{"compound": "Mg₃Y₃CuSi₂", "space_group": "P6̄2m", "system": "La at the Y position, 1-in-9 replacement", "method": "DFT-HSE06", "average DOS within approximately ±0.4 eV of the Fermi level [states/eV per atom]": 0.266}
{"compound": "Mg₂CdHgTe₄", "space_group": "P3m1", "system": "Ga at the Hg position, 1-in-4 replacement", "method": "DFT-HSE06", "remark": "doubtful", "calculated largest gap near E_F [eV]": 0.834, "M_tot per cell [μ_B]": 0.500, "maximum local spin moment [μ_B]": 0.121}
{"compound": "chalcopyrite Ga₂AsSb (110)", "system": "4.2 Å thick layer", "method": "DFT-PBEsol", "E_vac − E_VBM [eV]": 5.05}
{"compound": "Co₂CuAl₃ (101)", "space_group": "P4/mmm", "system": "8.1 Å thick layer", "method": "HSE12s", "remark": "doubtful: it includes the strain energy of another functional's geometry", "surface energy [J m-2]": 0.55}
{"compound": "RhPd3As8", "space_group": "R-3", "method": "DFT-PBEsol", "formation energy [eV atom⁻¹]": -0.39}
{"compound": "Hf₂Ti₃VN₆", "space_group": "Pm", "method": "r2SCAN+rVV10", "average DOS within approximately ±0.4 eV of the Fermi level [states/eV per atom]": 0.396, "spin polarisation near the Fermi level [%]": 9.26, "maximum local spin moment [μ_B]": 1.784}
{"compound": "Dion–Jacobson layered perovskite CsBiNb₂O₇", "system": "neutral Nb monovacancy, supercell of 44 atoms", "method": "HISS", "calculated HOMO-LUMO energy gap ΔE_HL [eV]": 1.695, "M_tot per cell [μ_B]": 3, "maximum local spin moment [μ_B]": 0.674}
{"compound": "Sr3MgN", "space_group": "R-3m", "method": "DFT-PBEsol", "average DOS within approximately ±0.4 eV of the Fermi level [states/eV per atom]": 0.789}